At the HSE level, a silicon vacancy (V_Si) in the vicinity of the Si(001)-Si2N2O interface (2.1 Å into the Si from interface 2, Si coordination 4) (remark: one site in one model; this method missed its lab check) shows a vertical level above valence band of Si (charge +1 to 0) of 0.62 eV, a relaxation energy after the vertical transition (charge +1 to 0) of 0.44 eV and a mass-weighted displacement ΔQ between the charge states (+1/0) of 5.4 amu^½ Å.
At the HSE level, H interstitial close to the Si(001)/HfSiO4 interface (7.9 Å into the Si from interface 2 (lower Si(001) face against HfSiO4), q=+1 bonding 2 Si, q=-1 bonding 1 Si) (remark: one site in one model; a metastable level; this method missed its lab check) shows a vertical level above valence band of Si (charge +1 to 0) of 0.91 eV, a relaxation energy after the vertical transition (charge +1 to 0) of 0.09 eV, a vertical level above valence band of Si (charge 0 to +1) of 0.75 eV, a relaxation energy after the vertical transition (charge 0 to +1) of 0.08 eV and a mass-weighted displacement ΔQ between the charge states (+1/0) of 1.3 amu^½ Å.